DFT results

Q: What does PBE+D3(BJ) give for hexagonal WSeS [P-6m2, #187] (4 + 4 superlattice)?
A: The mass density is 8.771 g/cc, the average nearest-neighbor distance ⟨dNN⟩ is 2.462 Å, the a-axis lattice constant is 3.215 Å, the unit cell dimension c is 24.95 Å, the mean nearest-neighbour (NN) distance of sulfur for a coordination number of 3 is 2.416 Å and the mean nearest-neighbour (NN) distance of selenium for a coordination number of 3 is 2.526 Å.

Task: estimate the GGA-PBEsol result for TaNbW4 [Cmme] (2 + 2 superlattice).
Answer: mass density 17.21 g/cc, average nearest-neighbor distance ⟨dNN⟩ 2.727 Å, a-axis lattice constant 3.183 Å, b lattice parameter 4.521 Å, unit cell dimension c 27.07 Å and mean nearest-neighbour (NN) distance of tantalum for a coordination number of 8 2.775 Å

Q: What does GGA-PBEsol give for AuAgInSn [Pmm2] (1 + 1 superlattice)?
A: The mass density is 10.13 g/cc, the average nearest-neighbor distance ⟨dNN⟩ is 2.810 Å, the a-axis lattice constant is 4.215 Å, the b lattice parameter is 5.594 Å, the unit cell dimension c is 7.483 Å and the mean nearest-neighbour (NN) distance of tin for a coordination number of 6 is 2.835 Å.

Task: estimate the GGA-PBEsol result for rhombohedral cobalt nickel germanide (CoNiGe4) [R-3m, #166].
Answer: mass density 7.637 g/cc, average nearest-neighbor distance ⟨dNN⟩ 2.417 Å, a-axis lattice constant 3.972 Å, unit cell dimension c 19.48 Å and mean nearest-neighbour (NN) distance of germanium for a coordination number of 4 2.434 Å